We ran r²SCAN on CrPd12Sb3 (space group P4/mmm) and found that its volume is 15.9 Å³/atom.

When RbCrPuO6 (space group P21) is calculated with r2SCAN+U, the volume is 18.7 Å³/atom.

We ran r²SCAN on Ni3Ge2 (space group Pmma) and found that its volume is 12.5 Å³/atom.

When FrTlO (space group C2/m) is calculated with r2SCAN+rVV10, the volume is 28.7 Å³/atom.

We ran r²SCAN on EuPtSb (space group Pnma) and found that its volume is 23.4 Å³/atom.

When NiPt6Al (space group Fmmm) is calculated with r²SCAN, the volume is 14.6 Å³/atom.

We ran r²SCAN on CsCl-type TiBe and found that its volume is 12.6 Å³/atom.

When Au3InAl (space group P21/m) is calculated with r²SCAN, the volume is 19.0 Å³/atom.

When Y2ScAlC (space group P4/mmm) is calculated with r²SCAN, the volume is 21.6 Å³/atom.

We ran r²SCAN on Zr3Ti3SiAs2 (space group P-62m) and found that its volume is 17.6 Å³/atom.

When Zr2IrZn6 (space group P-3m1) is calculated with r²SCAN, the volume is 15.8 Å³/atom.

When Zr5In4 (space group P63/mcm) is calculated with r²SCAN, the volume is 22.4 Å³/atom.